Computed values

Compound & Symmetry & System & expt. & Theory & Electron affinity (EA) [eV] \\
\hline
ordered Ga$_{0.5}$Al$_{0.5}$Cl$_{2}$ (001) surface & #14 & film 4.7 angstroms in thickness & - & DFT (PBEsol) & 2.52 \\
In3GaP2Sb2 & R3m & (11-20) surface, 10.8 Å film & - & DFT (LDA) & 4.26 \\
SnGe$_{2}$ (001) surface & #74 & H-passivated thin film, t = 9.0 Å & - & DFT (r2SCAN) & 3.87 \\
BaSr$_{2}$CrF$_{8}$ (110) surface & #2 & film 10.6 angstroms in thickness & - & DFT (PBEsol) & 2.43 \\
CsVMo2O8 & - & (10-10) film, about 15 Å thick & - & HISS & 3.39 \\
FrNa$_{2}$Bi & - & (010)-oriented film, thickness: approx. 8 Å, indexing: ordered cell, substitution: Li for outermost Na & - & hybrid DFT (HSE06) & 2.62 \\
Pb3CdS2Se2 & R-3m & (11-20) surface, 6.2 Å film & - & DFT (r2SCAN) & 4.32 \\
SnO2 & Fd-3m & (001) surface, 8.9 Å film & SnO2 (P42/mnm): electron affinity 4.45 eV & DFT (r2SCAN) & 4.92 \\